{"formula": "TiPdSi2", "sg": "Pmn21", "case": "(100) surface, 7.8 Å film", "xc": "DFT (PBEsol)", "density of states within about 0.2 eV of the Fermi energy [states/eV per atom]": 0.470}
{"formula": "Sc2In2AlN5", "sg": "Imm2, No. 44", "xc": "DFT (PBE)", "unit-cell edge length a [Å]": 3.192, "lattice constant b [Å]": 4.556, "cell length c [Å]": 15.95, "ρ_calc [g/cm^3]": 5.964, "average nearest-neighbor distance [Å]": 2.206, "minimum atomic pair distance r_min [Å]": 2.131}
{"formula": "Ti2GaAl", "sg": "Pmmm", "case": "Cd substituting for Al, 25% Cd", "xc": "PW91", "density of states within about 0.4 eV of the Fermi energy [states/eV per atom]": 0.840}
{"formula": "rock-salt LiCl", "sg": "Fm-3m", "case": "(001) surface, 10.1 Å film", "xc": "DFT (LDA)", "surface energy γ [J/m^2]": 0.26}
{"formula": "Cd2ZnTe3", "sg": "P3m1, No. 156", "case": "(11-20) surface plane, 4.6-Å-thick slab", "xc": "rev-vdW-DF2", "remark": "doubtful: it includes the strain energy of another functional's geometry", "surface energy γ [J/m^2]": 0.28}
{"formula": "Pb5Se3Te2", "sg": "C2/m, No. 12", "case": "(110) surface plane, 8.3-Å-thick slab", "xc": "DFT (PBE)", "E_vac − E_VBM [eV]": 4.65}
{"formula": "Ru2CoSn", "sg": "Fm-3m", "case": "Ag substituting for Ru, 1 in 16", "xc": "DFT (PBE)", "density of states within about 0.4 eV of the Fermi energy [states/eV per atom]": 1.276, "spin polarization near E_F [%]": -34.82, "maximum atom-resolved spin moment [μB]": 1.971}
{"formula": "Si2CGe", "sg": "P-4m2, No. 115", "case": "silicon-site gallium (Ga_Si), with 12.5% gallium", "xc": "DFT (PBE)", "cell length c [Å]": 5.296, "average distance from the impurity site to the 2 nearest atoms [Å]": 2.134, "volumetric strain based on volume per atom [%]": 0.323}
{"formula": "AlTaO4", "sg": "I4_1md, No. 109", "case": "(110) surface plane, 9.2-Å-thick slab", "xc": "SevenNet-l3i5 (machine-learned potential)", "surface energy γ [J/m^2]": 1.00}
{"formula": "KLiNb2Se4", "sg": "P-3m1", "case": "(11-20) surface, 3.5 Å film", "xc": "DFT (PBEsol)", "average nearest-neighbor distance [Å]": 2.616, "separation of the film's two opposite outermost atomic planes [Å]": 2.936, "minimum atomic pair distance r_min [Å]": 2.526}
{"formula": "CdHgS2", "sg": "R3m, No. 160", "case": "(11-20) surface plane, 8.3-Å-thick slab", "xc": "DFT (PBEsol)", "average nearest-neighbor distance [Å]": 2.472, "separation of the film's two opposite outermost atomic planes [Å]": 6.684, "minimum atomic pair distance r_min [Å]": 2.454}
{"formula": "NbMoS4", "sg": "C2/m, No. 12", "case": "2D sheet, 2-layer", "xc": "r2SCAN+rVV10", "energy of cleavage [J/m^2]": 0.40}